Simulation summary

gas-phase reaction NbF5(SMe2) → NbF5 + Me2S
functional: CCSD(T)//PBE0-D3(BJ)
remark: not checked against measurements
bond strength as the dissociation enthalpy at T = 298 K: 91.4 kJ/mol

gas-phase reaction Co(CO)2(NO)(OH2) → Co(CO)2(NO) + H2O
functional: PBE0-D3(BJ)
remark: this method missed its lab check
bond strength as the dissociation enthalpy at T = 298 K: 51.5 kJ/mol
reaction entropy ΔSr (298 K, 1 bar): 132 J/(mol K)

the gas-phase reaction NH3 → NH2 + H
functional: r2SCAN-D4//PBE0-D3(BJ)
remark: not checked against measurements
bond strength as the dissociation enthalpy at T = 298 K: 430.3 kJ/mol

the gas-phase reaction BCl2(hmds) → BCl2 + hmds, hmds: bis(trimethylsilyl)amido
functional: CCSD(T)//PBE0-D3(BJ)
remark: not checked against measurements
bond strength as the dissociation enthalpy at T = 298 K: 548.6 kJ/mol

the gas-phase reaction PH2F → PH2 + F
functional: PBE0-D3(BJ)
bond strength as the dissociation enthalpy at T = 298 K: 447.6 kJ/mol
reaction entropy ΔSr (298 K, 1 bar): 128 J/(mol K)

gas-phase reaction Ti(NMe2)3(OAc) → Ti(NMe2)3 + OAc
functional: PBE0-D3(BJ)
remark: not checked against measurements
bond strength as the dissociation enthalpy at T = 298 K: 456.9 kJ/mol
reaction entropy ΔSr (298 K, 1 bar): 192 J/(mol K)

the gas-phase reaction Ta(O)Et3 → Ta(O)Et2 + Et
functional: ωB97M-V//PBE0-D3(BJ)
bond strength as the dissociation enthalpy at T = 298 K: 310.6 kJ/mol
reaction Gibbs energy, ΔrG, at T = 298 K and p = 1 bar: 259 kJ/mol
reaction Gibbs energy, ΔrG, at T = 500 K and p = 1 bar: 221 kJ/mol
reaction Gibbs energy, ΔrG, at T = 700 K and p = 1 bar: 184 kJ/mol

gas-phase reaction ZnH(OtBu) → Zn(OtBu) + H
functional: CCSD(T)//PBE0-D3(BJ)
bond strength as the dissociation enthalpy at T = 298 K: 346.0 kJ/mol

gas-phase reaction BCl2(Me-amd) → BCl(Me-amd) + Cl, Me-amd: N,N'-dimethylacetamidinato
functional: PBE0-D3(BJ)
remark: not checked against measurements
bond strength as the dissociation enthalpy at T = 298 K: 425.6 kJ/mol
reaction entropy ΔSr (298 K, 1 bar): 138 J/(mol K)

gas-phase reaction SiCpCl3 → SiCpCl2 + Cl
functional: r2SCAN-D4//PBE0-D3(BJ)
bond strength as the dissociation enthalpy at T = 298 K: 450.6 kJ/mol

gas-phase reaction SeH(nPr) → SeH + nPr
functional: ωB97M(2)//PBE0-D3(BJ)
bond strength as the dissociation enthalpy at T = 298 K: 269.4 kJ/mol

the gas-phase reaction CoCp(CO)2 → Co(CO)2 + Cp
functional: PBE0-D3(BJ)
remark: not checked against measurements
bond strength as the dissociation enthalpy at T = 298 K: 330.3 kJ/mol
reaction entropy ΔSr (298 K, 1 bar): 192 J/(mol K)

gas-phase reaction BH2(OiPr) → BH(OiPr) + H
functional: ωB97M-V//PBE0-D3(BJ)
remark: not checked against measurements
bond strength as the dissociation enthalpy at T = 298 K: 438.7 kJ/mol
reaction Gibbs energy, ΔrG, at T = 298 K and p = 1 bar: 403 kJ/mol
reaction Gibbs energy, ΔrG, at T = 500 K and p = 1 bar: 378 kJ/mol
reaction Gibbs energy, ΔrG, at T = 700 K and p = 1 bar: 353 kJ/mol

gas-phase reaction CrCl2 → CrCl + Cl
functional: CCSD(T)//PBE0-D3(BJ)
remark: a large T1 diagnostic
bond strength as the dissociation enthalpy at T = 298 K: 386.5 kJ/mol

gas-phase reaction ZrF3Cl → ZrF2Cl + F
functional: CCSD(T)//PBE0-D3(BJ)
remark: not checked against measurements
bond strength as the dissociation enthalpy at T = 298 K: 641.9 kJ/mol

gas-phase reaction SiH3(NHiPr) → SiH3 + NHiPr
functional: ωB97M(2)//PBE0-D3(BJ)
remark: not checked against measurements
bond strength as the dissociation enthalpy at T = 298 K: 409.3 kJ/mol